DFT results

crystal & space group & system & theory & remark & result \\
\hline
gas-phase dissociative ionization e⁻ + SnCl2(OMe) → SnCl(OMe) + Cl⁺ + 2 e⁻ & - & - & PBE0-D3(BJ)//ωB97X-D3(BJ) & not checked against measurements & thermochemical threshold energy at 0 K 14.85 eV \\
Ni(100) slab, initially bare, with N surface coverage of 12.5 atoms per square nanometre & - & 0.96 nm² cell & r²SCAN+rVV10 & a lower structure may exist; a rebuilt layer, which a real surface needn't reach; its electronic state is in doubt; the slab may be too thin & mean Bader charge before the modification (surface Ni bonded to 1 N of the added atoms) 0.00 e; mean Bader charge after the modification (surface Ni bonded to 1 N of the added atoms) 0.18 e; mean length of the intact back bonds to Ni before the modification (surface Ni bonded to 1 N of the added atoms) 2.450 Å; mean length of the intact back bonds to Ni after the modification (surface Ni bonded to 1 N of the added atoms) 2.529 Å \\
gaseous WHCl2 & - & name: dichlorohydridotungsten & B2GP-PLYP-D3(BJ)//ωB97X-D3(BJ) & the doublet is spin-contaminated, so the true gap may differ much & electronic energy of the doublet relative to the quartet 0.50 eV \\
MgO & Fm$\bar{3}$m & interstitial H next to a Mg vacancy (H$_\text{i}$–V$_\text{Mg}$), charge -1, atom: Mg with 6 O at 1.99 to 2.11 Å, 4.2 Å from the defect & HSE06 ΔSCF on r²SCAN geometries & such values missed their lab check, which had only other elements; the frozen core may make Mg's shifts 10 to 20% too large & core-level Mg 2p binding-energy shift (relative to the perfect crystal) -0.67 eV \\
one In atom on free-standing monolayer 1H-MoSe2 with one Se vacancy in the upper face & - & where it lands from below & r²SCAN+rVV10 & - & Bader charge of In 0.66 e; Hirshfeld moment of In 0.01 μB; net spin moment 1 μB; shortest In-Se distance 2.94 Å \\
α-quartz O$_{2}$Si & - & interstitial Mg (Mg$_\text{i}$) & DD-RSH-CAM & - & distance from the Mg atom to its nearest neighbour, O (charge +2) 1.97 Å; distance from the Mg atom to its nearest neighbour, O (charge 0) 1.80 Å \\
bilayer of WSSe (Se-W-S from the bottom) on MoSe2 midway between AbA BcB and AbA CaC stacking & - & sites lettered from the bottom, anions in capitals, strained to a common lattice & HSE06-D3(BJ) on r²SCAN+rVV10 geometries & not checked against measurements & electrostatic potential step (vacuum above minus below) -710.2 mV \\
the reactant complex of the gas-phase oxidative addition Rh(EtCp) + HCl → RhH(EtCp)Cl & - & triplet & PBE0-D3(BJ)//ωB97X-D3(BJ) & not checked against measurements & enthalpy at 298 K relative to the separated reactants -53.5 kJ/mol \\
isolated neutral Sr–Tc diatomic system & - & lowest electronic state found, relative to the separate atoms & scalar-relativistic Hartree-Fock & not checked against measurements & interaction energy (0.7 Å apart) 810.2 eV; interaction energy (0.8 Å apart) 506.1 eV; interaction energy (0.9 Å apart) 317.5 eV; interaction energy (1 Å apart) 200.1 eV; interaction energy (1.1 Å apart) 128.2 eV; interaction energy (1.2 Å apart) 83.37 eV \\
an extra Mo atom in amorphous SiO2 with one OH group to six Si & - & charge +1, mean over cells & r2SCAN & not checked against measurements; the glass is a bond-switching model; a lower path may be missing; a saddle is unconfirmed & barrier to migrate 10 Å from its lowest site 3.35 eV \\
polar orthorhombic (Pca21) HfO2 with Al on 6.25% of the cation sites and Nb on 6.25% of the cation sites & - & (001) film at 0% biaxial strain, one quasi-random Hf28Al2Nb2O64 cell & r²SCAN+rVV10 & not checked against measurements & mean static permittivity (at fixed strain) 22.2; static permittivity normal to the film (at fixed strain) 23.5; mean optical permittivity 4.77; static permittivity along the long axis a (at fixed strain) 18.9; static permittivity along b (at fixed strain) 24.1; static permittivity along the polar axis c (at fixed strain) 23.5 \\
gas-phase reaction NHCHCHNH → NHCHCHN + H & - & - & a collision-limit estimate on CCSD(T)//PBE0-D3(BJ) with Lindemann falloff & not checked against measurements & log10 of an upper bound on the rate constant in s⁻¹ (300 °C, in 100 Pa of N2) -17.6 \\